1. a-SiO<sub>2</sub> with an OH site density of 4.1 sites/nm², reaction [C5H13O2Si]* + Ru(PhEt)(Et-chd) → [C5H13O2Si]Ru(PhEt)* + Et-chd (Ru(PhEt)(Et-chd) = (1-ethyl-1,4-cyclohexadiene)(ethylbenzene)ruthenium) at a full inhibitor layer of trimethoxy(propyl)silane (bound by Si(nPr)(OMe)3 + H* → SiC5H13O2* + CH4O; 2.8 per nm²), less one molecule per cell,, cell footprint 1.45 nm², gas pressure set to 10 Pa: transition-state theory on r2SCAN+rVV10 (remark: not checked against measurements; from a constrained structure, not a true saddle; one patch of a glass that a learned potential made; the constraint may raise the top; the products lie above the transition state; the separated products may be too high; the slab has a lower form; with estimated vibrations) lg(r<sub>net</sub> / s⁻¹) per site, competing pathways excluded, T = 150 °C -28.4, lg(r<sub>net</sub> / s⁻¹) per site, competing pathways excluded, T = 250 °C -23.4, lg(r<sub>net</sub> / s⁻¹) per site, competing pathways excluded, T = 350 °C -20.0
2. β-Si3N4(0001) with 6.0 OH and 6.0 NH per nm², carrying the product of O-H* + MoF6 → O-MoF5* + HF, reaction MoF5* + H2 → MoHF4* + HF, cell footprint 1.50 nm², gas pressure set to 10 Pa: transition-state theory on HSE06-D3(BJ)//r2SCAN+rVV10 (remark: not checked against measurements; the slab has a lower form) lg(r<sub>net</sub> / s⁻¹) per site, competing pathways excluded, T = 150 °C -15.0, lg(r<sub>net</sub> / s⁻¹) per site, competing pathways excluded, T = 250 °C -11.7, lg(r<sub>net</sub> / s⁻¹) per site, competing pathways excluded, T = 350 °C -9.5, lg(r<sub>net</sub> / s⁻¹) per site, competing pathways excluded, T = 450 °C -7.9
3. bare W(110) surface, reaction HfCp(NMe2)3 → Hf(C5H5)(NMe2)2* + NMe2* (HfCp(NMe2)3 = (cyclopentadienyl)tris(dimethylamido)hafnium) at a full inhibitor layer of bis(dimethylamino)dimethylsilane (bound by SiMe2(NMe2)2 → SiC4H12N* + C2H6N*; 1.3 per nm²), cell footprint 1.48 nm², gas pressure set to 10 Pa: transition-state theory on rev-vdW-DF2//r2SCAN+rVV10 (remark: not checked against measurements; an unconfirmed saddle; the inhibitors move aside, over an unknown barrier; the product can fall back, so it assumes a further step that takes 1 s; with estimated vibrations) lg(r<sub>net</sub> / s⁻¹) per site, competing pathways excluded, T = 150 °C -34.9, lg(r<sub>net</sub> / s⁻¹) per site, competing pathways excluded, T = 250 °C -31.9, lg(r<sub>net</sub> / s⁻¹) per site, competing pathways excluded, T = 350 °C -30.0
4. TiN (100), bare, reaction [C4H7O]* + Mo(NtBu)2(NMe2)2 → NMe2* + [C4H7O]Mo(NtBu)2(NMe2)* (Mo(NtBu)2(NMe2)2 = bis(tert-butylimido)bis(dimethylamido)molybdenum) at a full inhibitor layer of butanal (bound by butanal → C4H7O* + ½ H2; 5.6 per nm²), cell footprint 1.78 nm², gas pressure set to 10 Pa: transition-state theory on optB88-vdW//r2SCAN+rVV10 (remark: not checked against measurements; from a constrained structure, not a true saddle; its electronic state is in doubt; the final products' energy is unknown; with estimated vibrations) lg(r<sub>net</sub> / s⁻¹) per site, competing pathways excluded, T = 150 °C -68.4, lg(r<sub>net</sub> / s⁻¹) per site, competing pathways excluded, T = 250 °C -56.7, lg(r<sub>net</sub> / s⁻¹) per site, competing pathways excluded, T = 350 °C -48.8
5. a-HfO<sub>2</sub> with an OH site density of 6.7 sites/nm², reaction [C4H9S]* + Ru(EtCp)2 → EtCp* + [C4H9S]Ru(EtCp) (Ru(EtCp)2 = bis(ethylcyclopentadienyl)ruthenium) at a full inhibitor layer of butanethiol (bound by BuSH + OH* → C4H9S* + H2O; 3.3 per nm²), less one molecule per cell,, cell footprint 1.19 nm², gas pressure set to 10 Pa: transition-state theory on HSE06-D3(BJ)//r2SCAN+rVV10 (remark: not checked against measurements; a lower path may exist; from a constrained structure, not a true saddle; one patch of a glass that a learned potential made; the constraint may raise the top; the separated products may be too high; the true top may be higher; with estimated vibrations) lg(r<sub>net</sub> / s⁻¹) per site, competing pathways excluded, T = 150 °C -37.5, lg(r<sub>net</sub> / s⁻¹) per site, competing pathways excluded, T = 250 °C -30.7, lg(r<sub>net</sub> / s⁻¹) per site, competing pathways excluded, T = 350 °C -26.1
6. bare Ru(0001) surface, reaction Hf(MeCp)2Me(OMe) → C14H19HfO* + H* (by C-H scission; Hf(MeCp)2Me(OMe) = methoxo(methyl)bis(methylcyclopentadienyl)hafnium) at a full inhibitor layer of butanethiol (bound by BuSH → C4H9S* + ½ H2; 5.7 per nm²), cell footprint 1.57 nm², gas pressure set to 10 Pa: transition-state theory on optB88-vdW//r2SCAN+rVV10 (remark: not checked against measurements; a surface atom is drawn up, over an unknown barrier; from a constrained structure, not a true saddle; the final products' energy is unknown; the inhibitors move aside, over an unknown barrier; with estimated vibrations) lg(r<sub>net</sub> / s⁻¹) per site, competing pathways excluded, T = 150 °C -72.5, lg(r<sub>net</sub> / s⁻¹) per site, competing pathways excluded, T = 250 °C -59.5, lg(r<sub>net</sub> / s⁻¹) per site, competing pathways excluded, T = 350 °C -50.6
7. a-Al<sub>2</sub>O<sub>3</sub> with an OH site density of 7.2 sites/nm², reaction OH* + tBuCOOH → O2CtBu* + H2O (tBuCOOH = pivalic acid), cell footprint 1.11 nm², gas pressure set to 10 Pa: transition-state theory on rev-vdW-DF2//r2SCAN+rVV10 (remark: this method missed its lab check on sticking probabilities; includes a surface proton's move; one patch of a glass that a learned potential made; other bonds change too; the slab has a lower form; with estimated vibrations) lg(r<sub>net</sub> / s⁻¹) per site, competing pathways excluded, T = 150 °C 1.6, lg(r<sub>net</sub> / s⁻¹) per site, competing pathways excluded, T = 250 °C 3.3, lg(r<sub>net</sub> / s⁻¹) per site, competing pathways excluded, T = 350 °C 3.1, lg(r<sub>net</sub> / s⁻¹) per site, competing pathways excluded, T = 450 °C 2.9
8. bare Cu(111) surface, reaction HfCpCl3 → Hf(C5H5)Cl2* + Cl* (HfCpCl3 = trichloro(cyclopentadienyl)hafnium) at a full inhibitor layer of acetylacetone (enol) (bound by Hacac → C5H7O2* + ½ H2; 2.7 per nm²), cell footprint 1.48 nm², gas pressure set to 10 Pa: transition-state theory on optB88-vdW//r2SCAN+rVV10 (remark: not checked against measurements; a higher saddle may lie on the way; the inhibitors move aside, over an unknown barrier; the product can fall back, so it assumes a further step that takes 1 s; with estimated vibrations) lg(r<sub>net</sub> / s⁻¹) per site, competing pathways excluded, T = 150 °C -13.4, lg(r<sub>net</sub> / s⁻¹) per site, competing pathways excluded, T = 250 °C -13.5, lg(r<sub>net</sub> / s⁻¹) per site, competing pathways excluded, T = 350 °C -13.5
9. Si(100) (2×1) reconstructed surface with every dimer atom capped by one H, reaction hexyne → C6H10* (in which the surface's Si-Si bond parts; hexyne = 3-hexyne), cell footprint 1.18 nm², gas pressure set to 10 Pa: transition-state theory on optB88-vdW//r2SCAN+rVV10 (remark: r2SCAN+rVV10 missed its lab check on sticking probabilities; with estimated vibrations) lg(r<sub>net</sub> / s⁻¹) per site, competing pathways excluded, T = 150 °C -16.6, lg(r<sub>net</sub> / s⁻¹) per site, competing pathways excluded, T = 250 °C -13.6, lg(r<sub>net</sub> / s⁻¹) per site, competing pathways excluded, T = 350 °C -11.5, lg(r<sub>net</sub> / s⁻¹) per site, competing pathways excluded, T = 450 °C -10.0
10. amorphous TiO2 with 4.1 OH per nm², reaction C4H9S* → C4H8 + S* + H* at a full inhibitor layer of butanethiol (bound by BuSH + OH* → C4H9S* + H2O; 2.7 per nm²), 1.46 nm² cell: transition-state theory on HSE06-D3(BJ)//r2SCAN+rVV10 (remark: r2SCAN+rVV10 missed its lab check on layers' densities and losses; one patch of a glass that a learned potential made; other bonds change too; the loss may only thin the layer; with estimated vibrations) lg(r<sub>net</sub> / s⁻¹) per site, competing pathways excluded, T = 150 °C -14.3, lg(r<sub>net</sub> / s⁻¹) per site, competing pathways excluded, T = 250 °C -9.2, lg(r<sub>net</sub> / s⁻¹) per site, competing pathways excluded, T = 350 °C -5.7, lg(r<sub>net</sub> / s⁻¹) per site, competing pathways excluded, T = 450 °C -3.1
11. bare Mo(110) surface, reaction [C4H10O3P]* + Ru(tmm)(CO)3 → [C4H10O3P]Ru(tmm)(CO)2* + CO (Ru(tmm)(CO)3 = tricarbonyl(trimethylenemethane)ruthenium) at a full inhibitor layer of butylphosphonic acid (bound by BuPO3H2 → PC4H10O3* + ½ H2; 5.9 per nm²), cell footprint 1.54 nm², gas pressure set to 10 Pa: transition-state theory on rev-vdW-DF2//r2SCAN+rVV10 (remark: not checked against measurements; from a constrained structure, not a true saddle; the final products' energy is unknown; with estimated vibrations) lg(r<sub>net</sub> / s⁻¹) per site, competing pathways excluded, T = 150 °C -89.5, lg(r<sub>net</sub> / s⁻¹) per site, competing pathways excluded, T = 250 °C -73.0, lg(r<sub>net</sub> / s⁻¹) per site, competing pathways excluded, T = 350 °C -61.7
12. Si0.5Ge0.5(100)-(2×1), with one H on each dimer atom, reaction Ru(tmm)(CO)3 → Ru(tmm)(CO)2* + CO (Ru(tmm)(CO)3 = tricarbonyl(trimethylenemethane)ruthenium), 1.22 nm² cell, gas at 10 Pa: transition-state theory on HSE06-D3(BJ)//r2SCAN+rVV10 (remark: r2SCAN+rVV10 missed its lab check on sticking probabilities; one random arrangement of the alloy; with estimated vibrations) lg(r<sub>net</sub> / s⁻¹) per site, competing pathways excluded, T = 150 °C -17.4, lg(r<sub>net</sub> / s⁻¹) per site, competing pathways excluded, T = 250 °C -14.2, lg(r<sub>net</sub> / s⁻¹) per site, competing pathways excluded, T = 350 °C -12.0, lg(r<sub>net</sub> / s⁻¹) per site, competing pathways excluded, T = 450 °C -10.4